Calculated properties

Al<sub>2</sub>InZr(100) (space group I-4m2, tetragonal) (thickness t = 4.0 Å) was studied in PBEsol, where its γ<sub>surf</sub> equals 1.6 J/m^2. AlPt<sub>2</sub>Mg(110) (space group P4/mmm, tetragonal) (thickness t = 8.2 Å) was studied in HSE06 (remark: doubtful: it includes the strain energy of another functional's geometry), where its γ<sub>surf</sub> equals 1.6 J/m^2. Within LDA, NiRu<sub>4</sub>Zr<sub>5</sub>(110) (space group P4/mmm, tetragonal) (thickness t = 9.1 Å) (remark: doubtful: it includes the strain energy of another functional's geometry) is found to have a γ<sub>surf</sub> of 2.4 J/m^2. ZnMnCr<sub>2</sub>F<sub>8</sub>(100) (space group C2/m, monoclinic) (thickness t = 6.8 Å) was studied in r2SCAN+rVV10 (remark: not the ground state; doubtful: it includes the strain energy of another functional's geometry), where its γ<sub>surf</sub> equals 0.8 J/m^2. The (101) surface of Zr4AuGe (space group P4/mcc) (6.3 Å film) was studied in LDA (remark: doubtful: it includes the strain energy of another functional's geometry), where its γ<sub>surf</sub> equals 2.1 J/m^2. Within HISS, Al<sub>2</sub>ZnNi<sub>3</sub>(110) (space group P4/mmm, tetragonal) (thickness t = 4.1 Å) (remark: doubtful: it includes the strain energy of another functional's geometry) is found to have a γ<sub>surf</sub> of 1.8 J/m^2. Within r²SCAN, InNi<sub>2</sub>La<sub>2</sub>(100) (space group P4/mbm, tetragonal) (thickness t = 3.8 Å) is found to have a γ<sub>surf</sub> of 1.0 J/m^2. Within r2SCAN+D4, Zn<sub>2</sub>Hg<sub>3</sub>Te<sub>5</sub>(100) (space group Imm2, orthorhombic) (thickness t = 4.5 Å) (remark: doubtful: it includes the strain energy of another functional's geometry) is found to have a γ<sub>surf</sub> of 0.2 J/m^2. Within rMS-RPBEl, PdPtLa<sub>2</sub>(11-20) (space group R-3m, rhombohedral) (thickness t = 4.2 Å) (remark: doubtful: it includes the strain energy of another functional's geometry) is found to have a γ<sub>surf</sub> of 0.8 J/m^2. Al<sub>2</sub>CuNi(110) (space group Fm-3m, cubic) (thickness t = 10.3 Å) was studied in HISS (remark: doubtful: it includes the strain energy of another functional's geometry), where its γ<sub>surf</sub> equals 1.5 J/m^2. Within PBEsol, ZrCa<sub>2</sub>O<sub>4</sub>(100) (space group Pbam, orthorhombic) (thickness t = 11.4 Å) is found to have a γ<sub>surf</sub> of 1.4 J/m^2. TlHgRbCl<sub>6</sub>(11-20) (space group P312, trigonal) (thickness t = 3.4 Å) was studied in r²SCAN (remark: doubtful: it includes the strain energy of another functional's geometry), where its γ<sub>surf</sub> equals 0.1 J/m^2. Zr<sub>6</sub>C<sub>2</sub>N(110) (space group P4<sub>2</sub>/mnm, tetragonal) (thickness t = 7.7 Å) was studied in PBEsol, where its γ<sub>surf</sub> equals 2.2 J/m^2. VMnInF<sub>6</sub>(11-20) (space group P312, trigonal) (thickness t = 5.5 Å) was studied in r2SCAN+rVV10 (remark: doubtful: it includes the strain energy of another functional's geometry), where its γ<sub>surf</sub> equals 0.3 J/m^2. LuHOSe(100) (space group P2<sub>1</sub>/m, monoclinic) (thickness t = 10.1 Å) was studied in r²SCAN, where its γ<sub>surf</sub> equals 0.5 J/m^2. Within LDA, the (100) surface of Y2Pd2Au (space group P4/mbm) (14.8 Å film) (remark: doubtful: it includes the strain energy of another functional's geometry) is found to have a γ<sub>surf</sub> of 1.5 J/m^2. Within HSE12s, CrW<sub>4</sub>V<sub>5</sub>(110) (space group P4/mmm, tetragonal) (thickness t = 4.3 Å) (remark: doubtful: it includes the strain energy of another functional's geometry) is found to have a γ<sub>surf</sub> of 3.4 J/m^2. ZnCdMg<sub>2</sub>Se<sub>4</sub>(11-20) (space group P3m1, trigonal) (thickness t = 10.4 Å) was studied in PBEsol, where its γ<sub>surf</sub> equals 0.4 J/m^2. Within PBEsol, Al<sub>6</sub>Cu<sub>3</sub>Rh(11-20) (space group P3m1, trigonal) (thickness t = 4.1 Å) is found to have a γ<sub>surf</sub> of 1.5 J/m^2. Cu<sub>2</sub>La<sub>2</sub>O<sub>5</sub>(010) (space group Pbam, orthorhombic) (thickness t = 20.8 Å) was studied in r2SCAN+D3(BJ), where its γ<sub>surf</sub> equals 1.0 J/m^2. Within PBEsol, Ba<sub>2</sub>CN<sub>2</sub>Br<sub>2</sub>(010) (space group C2/m, monoclinic) (thickness t = 9.2 Å) is found to have a γ<sub>surf</sub> of 0.3 J/m^2. Within optB88-vdW, the (11-20) surface of BaAgZn2 (space group R-3m) (6.7 Å film) (remark: doubtful: it includes the strain energy of another functional's geometry) is found to have a γ<sub>surf</sub> of 0.7 J/m^2. The (110) surface of K2LiInAs2 (space group Cmce) (14.8 Å film) was studied in PET-MAD-S 1.6 (machine-learned potential), where its γ<sub>surf</sub> equals 0.5 J/m^2. Within CHGNet 0.3.0+D3(BJ) (machine-learned potential), the (001) surface of β-CsBiS2 (space group P21/c) (7.2 Å film) is found to have a γ<sub>surf</sub> of 0.3 J/m^2. Within HSE06, the (010) surface of MgZn2Se2Te (space group Cm) (6.2 Å film) is found to have a γ<sub>surf</sub> of 0.4 J/m^2. trinickel aluminide(100) (space group Pmmn, orthorhombic) (thickness t = 8.1 Å) was studied in MS-PBEl (remark: doubtful: it includes the strain energy of another functional's geometry), where its γ<sub>surf</sub> equals 2.1 J/m^2. Within PET-MAD-S 1.6 (machine-learned potential), PtSbAs(001) (space group P2<sub>1</sub>3, cubic) (thickness t = 9.3 Å) is found to have a γ<sub>surf</sub> of 1.0 J/m^2. Within SevenNet-0 (machine-learned potential), ZrSc<sub>3</sub>(0001) (space group P6<sub>3</sub>/mmc, hexagonal) (thickness t = 7.6 Å) is found to have a γ<sub>surf</sub> of 1.0 J/m^2. Within WC, PdRuTi<sub>4</sub>(101) (space group P4/mmm, tetragonal) (thickness t = 5.8 Å) (remark: doubtful: it includes the strain energy of another functional's geometry) is found to have a γ<sub>surf</sub> of 2.6 J/m^2. The (110) surface of ZrPd2In (space group P4/mmm) (9.6 Å film) was studied in vdW-DF3-opt2 (remark: doubtful: it includes the strain energy of another functional's geometry), where its γ<sub>surf</sub> equals 1.2 J/m^2. Within GAM, Au<sub>2</sub>RbPSe<sub>4</sub>(010) (space group I222, orthorhombic) (thickness t = 8.0 Å) (remark: doubtful: it includes the strain energy of another functional's geometry) is found to have a γ<sub>surf</sub> of 0.1 J/m^2. MoWGe<sub>4</sub>(110) (space group P4/mmm, tetragonal) (thickness t = 4.7 Å) was studied in r²SCAN, where its γ<sub>surf</sub> equals 1.7 J/m^2.